{"compound": "gas-phase dissociative ionization e⁻ + Pd(acac) → Pd + acac⁺ (rearranged) + 2 e⁻", "system": "acac: acetylacetonato", "method": "r²SCAN-D4//ωB97X-D3(BJ)", "remark": "not checked against measurements", "thermodynamic threshold energy at 0 K [eV]": 11.45}
{"compound": "the gas-phase dissociative ionization e⁻ + Rh(CO) → Rh⁺ + CO + 2 e⁻", "method": "PBE0-D3(BJ)//ωB97X-D3(BJ)", "remark": "not checked against measurements; an atom's spin-orbit lowering may be too small", "thermodynamic threshold energy at 0 K [eV]": 9.72}
{"compound": "the gas-phase dissociative electron attachment e⁻ + In(hfac) → In⁻ + hfac", "system": "hfac: hexafluoroacetylacetonato", "method": "r²SCAN-D4//ωB97X-D3(BJ)", "remark": "not checked against measurements; an atom's spin-orbit lowering may be too small", "thermodynamic threshold energy at 0 K [eV]": 3.82}
{"compound": "the gas-phase dissociative electron attachment e⁻ + SiH2(NMe2) → SiH2 + NMe2⁻", "method": "PBE0-D3(BJ)//ωB97X-D3(BJ)", "remark": "not checked against measurements", "thermodynamic threshold energy at 0 K [eV]": 2.67}
{"compound": "dissociative electron capture by BCl to give B + Cl⁻ in the gas phase", "method": "r²SCAN-D4//ωB97X-D3(BJ)", "remark": "not checked against measurements", "thermodynamic threshold energy at 0 K [eV]": 1.68}
{"compound": "gas-phase ion-pair formation e⁻ + GaCl2(NMe3) → GaCl(NMe3)⁺ + Cl⁻ + e⁻", "method": "B2GP-PLYP-D3(BJ)//ωB97X-D3(BJ)", "remark": "not checked against measurements", "thermodynamic threshold energy at 0 K [eV]": 6.75}
{"compound": "gas-phase DEA reaction ZrHF3 + e⁻ → ZrF3⁻ + H", "method": "r²SCAN-D4//ωB97X-D3(BJ)", "remark": "not checked against measurements", "thermodynamic threshold energy at 0 K [eV]": 2.22}
{"compound": "the gas-phase dissociative electron attachment e⁻ + SiH2F(NsBu2) → SiHF(NsBu2)⁻ + H", "method": "B2GP-PLYP-D3(BJ)//ωB97X-D3(BJ)", "remark": "not checked against measurements", "thermodynamic threshold energy at 0 K [eV]": 2.62}
{"compound": "gas-phase ion-pair formation e⁻ + ZnMe(NMe2) → Zn(NMe2)⁺ + CH3⁻ + e⁻", "method": "PBE0-D3(BJ)//ωB97X-D3(BJ)", "remark": "not checked against measurements", "thermodynamic threshold energy at 0 K [eV]": 10.35}
{"compound": "gas-phase ion-pair formation e⁻ + InMe2(acac) → InMe(acac)⁺ + CH3⁻ + e⁻", "system": "acac: acetylacetonato", "method": "B2GP-PLYP-D3(BJ)//ωB97X-D3(BJ)", "remark": "not checked against measurements", "thermodynamic threshold energy at 0 K [eV]": 8.55}
{"compound": "gas-phase dissociative electron attachment e⁻ + GeCl2(PMe3) → GeCl(PMe3)⁻ + Cl", "method": "B2GP-PLYP-D3(BJ)//ωB97X-D3(BJ)", "remark": "not checked against measurements", "thermodynamic threshold energy at 0 K [eV]": 3.46}
{"compound": "gas-phase ion-pair formation e⁻ + TaCl3(OiPr) → TaCl2(OiPr)⁺ + Cl⁻ + e⁻", "method": "PBE0-D3(BJ)//ωB97X-D3(BJ)", "remark": "not checked against measurements", "thermodynamic threshold energy at 0 K [eV]": 7.48}
{"compound": "gas-phase dissociative ionization e⁻ + RuMeCl → RuMe + Cl⁺ + 2 e⁻", "method": "B2GP-PLYP-D3(BJ)//ωB97X-D3(BJ)", "remark": "not checked against measurements; a ground state's spin is unsure", "thermodynamic threshold energy at 0 K [eV]": 16.50}
{"compound": "gas-phase ion-pair formation e⁻ + SiCl3(NMe2) → SiCl3⁻ + NMe2⁺ + e⁻", "method": "r²SCAN-D4//ωB97X-D3(BJ)", "remark": "not checked against measurements; a ground state's spin is unsure; the ion is taken intact, though it has a lower isomer", "thermodynamic threshold energy at 0 K [eV]": 9.69}
{"compound": "the gas-phase dissociative ionization e⁻ + SiOF2 → SiOF⁺ + F + 2 e⁻", "method": "PBE0-D3(BJ)//ωB97X-D3(BJ)", "remark": "not checked against measurements", "thermodynamic threshold energy at 0 K [eV]": 16.19}
{"compound": "dissociative electron attachment to gas-phase Bi(SiH3)2 producing Bi(SiH3)⁻ and SiH3", "method": "ωB97M-V//ωB97X-D3(BJ)", "remark": "not checked against measurements", "thermodynamic threshold energy at 0 K [eV]": 0.42}
{"compound": "gas-phase ion-pair formation e⁻ + SiH2(vinyl) → SiH2⁻ + C2H3⁺ + e⁻", "method": "r²SCAN-D4//ωB97X-D3(BJ)", "remark": "not checked against measurements", "thermodynamic threshold energy at 0 K [eV]": 10.75}
{"compound": "the gas-phase dissociative electron attachment e⁻ + HfCl4(PMe3) → HfCl4⁻ + PMe3", "method": "B2GP-PLYP-D3(BJ)//ωB97X-D3(BJ)", "remark": "not checked against measurements", "thermodynamic threshold energy at 0 K [eV]": 0.13}
{"compound": "gas-phase dissociative electron attachment e⁻ + TiCpBr → TiCp⁻ + Br", "method": "r²SCAN-D4//ωB97X-D3(BJ)", "remark": "not checked against measurements; a ground state's spin is unsure; an electronic state is unsure", "thermodynamic threshold energy at 0 K [eV]": 4.54}
{"compound": "dissociative ionization of gaseous SeOF3 into SeF3 + O⁺ + 2 e⁻ by electron impact", "method": "B2GP-PLYP-D3(BJ)//ωB97X-D3(BJ)", "remark": "not checked against measurements", "thermodynamic threshold energy at 0 K [eV]": 16.21}
{"compound": "gas-phase dissociative electron attachment e⁻ + Ru(PhEt)(C4H6) → Ru(C4H6)⁻ + PhEt", "system": "PhEt: ethylbenzene, ligand: butadiene", "method": "PBE0-D3(BJ)//ωB97X-D3(BJ)", "remark": "not checked against measurements", "thermodynamic threshold energy at 0 K [eV]": 2.70}
{"compound": "gas-phase dissociative electron attachment e⁻ + HfCl(OEt) → HfCl + OEt⁻", "method": "PBE0-D3(BJ)//ωB97X-D3(BJ)", "remark": "not checked against measurements; the spin-orbit correction may lower a closed shell slightly too much", "thermodynamic threshold energy at 0 K [eV]": 3.70}
{"compound": "gas-phase dissociative electron attachment e⁻ + ZrPhCl3 → ZrPhCl2⁻ + Cl", "method": "PBE0-D3(BJ)//ωB97X-D3(BJ)", "remark": "not checked against measurements; a ground state's spin is unsure", "thermodynamic threshold energy at 0 K [eV]": 3.71}
{"compound": "gas-phase DEA reaction MoH2Cl2 + e⁻ → MoHCl2⁻ + H", "method": "B2GP-PLYP-D3(BJ)//ωB97X-D3(BJ)", "remark": "not checked against measurements", "thermodynamic threshold energy at 0 K [eV]": 0.07}
{"compound": "gas-phase dissociative ionization e⁻ + Ir(OMe)3 → Ir(OMe)2 + OCH3⁺ (rearranged) + 2 e⁻", "method": "CCSD(T)//ωB97X-D3(BJ)", "remark": "not checked against measurements; a ground state's spin is unsure", "thermodynamic threshold energy at 0 K [eV]": 9.94}
{"compound": "gas-phase dissociative ionization e⁻ + RuMe4 → RuMe3 + CH3⁺ + 2 e⁻", "method": "r²SCAN-D4//ωB97X-D3(BJ)", "remark": "not checked against measurements", "thermodynamic threshold energy at 0 K [eV]": 12.76}
{"compound": "gas-phase dissociative electron attachment e⁻ + TeMe(SMe) → TeMe + SMe⁻", "method": "B2GP-PLYP-D3(BJ)//ωB97X-D3(BJ)", "remark": "not checked against measurements", "thermodynamic threshold energy at 0 K [eV]": 0.39}
{"compound": "gas-phase ion-pair dissociation e⁻ + GaHFCl → GaFCl⁺ + H⁻ + e⁻", "method": "B2GP-PLYP-D3(BJ)//ωB97X-D3(BJ)", "remark": "not checked against measurements", "thermodynamic threshold energy at 0 K [eV]": 11.36}
{"compound": "the gas-phase ion-pair formation e⁻ + MnBr(CO)5 → MnBr(CO)4⁻ + CO⁺ + e⁻", "method": "ωB97M-V//ωB97X-D3(BJ)", "remark": "not checked against measurements", "thermodynamic threshold energy at 0 K [eV]": 13.17}
{"compound": "gas-phase dissociative ionization e⁻ + GeH2(py) → GeH2⁺ (as loosely held pieces) + pyridine + 2 e⁻", "system": "py: pyridine", "method": "PBE0-D3(BJ)//ωB97X-D3(BJ)", "remark": "not checked against measurements", "thermodynamic threshold energy at 0 K [eV]": 9.92}
{"compound": "gas-phase dissociative electron attachment e⁻ + Sn(dmamp)2 → Sn(dmamp)⁻ (rearranged) + dmamp", "system": "dmamp: 1-dimethylamino-2-methyl-2-propoxo", "method": "B2GP-PLYP-D3(BJ)//ωB97X-D3(BJ)", "remark": "not checked against measurements", "thermodynamic threshold energy at 0 K [eV]": 3.86}
{"compound": "gas-phase dissociative ionization e⁻ + Hf(NMe2)(OEt) → Hf(OEt) + NMe2⁺ + 2 e⁻", "method": "r²SCAN-D4//ωB97X-D3(BJ)", "remark": "not checked against measurements; a ground state's spin is unsure; the ion is taken intact, though it has a lower isomer", "thermodynamic threshold energy at 0 K [eV]": 12.21}